We ran HSE on Ca6HfO8 [Fm-3m] and found that its calculated min. direct gap is 5.85 eV and its bandgap calculated with spin–orbit coupling (SOC) is 5.79 eV.
When ScAlCO [R-3m] (temperature: 300, grain: 20) is calculated with Boltzmann equation in r2SCAN, the BTE-calculated mean phonon thermal conductivity κph at room temperature using the r²SCAN functional is 17.28 W/m·K, the minimum principal component of κph(300 K) from the BTE at the r²SCAN level is 16.88 W/m·K, the κL,max/κL,min at room temperature (r2SCAN, BTE) is 1.04, the average frequency-normalised phonon linewidth at room temperature (Boltzmann transport, r2SCAN) is 2.11 %, the coherence fraction κC/(κP + κC) at room temperature from r2SCAN BTE calculations is 1.80 % and the average lattice thermal conductivity at room temperature for a grain size of 20 nm (r2SCAN) is 5.99 W/m·K.
We ran HSE on Mn2GaPaO6 [R3] and found that its calculated band gap Eg is 3.70 eV.
When CaIn2Bi2 [P63/mmc] is calculated with r²SCAN, the spectral bandwidth of optical hyperbolicity is 0.00 eV, the chroma is 3, the L* is 76, the a* is -1, the b* color value (+ yellow, − blue) is -3 and the total solar absorptance of a smooth, flat surface is 54 %.
We ran HSE on SrNb6O16 [Amm2] and found that its cell volume per atom is 12.8 Å³/atom.
When Ti6ON2 [Pnnm] is calculated with phonons alone in PBEsol, at 300 K, the electron λ_mfp(300 K) is 6.7 nm.
In the lab, ZnSe (P63mc) shows a band gap of 2.8 eV (wurtzite, 300 K, direct) and a density of 5.26 g/cm³ (wurtzite, 300 K). We ran HSE on wurtzite ZnSe [P63mc] and found that its calculated min. direct gap is 2.38 eV, its bandgap calculated with spin–orbit coupling (SOC) is 2.24 eV, its calculated density is 5.17 g cm⁻³ and its ΔE vs. competing phases is -536 meV atom⁻¹.
When Ba2CuIrO6 [I4/m] is calculated with r²SCAN, the B0 is 123 GPa.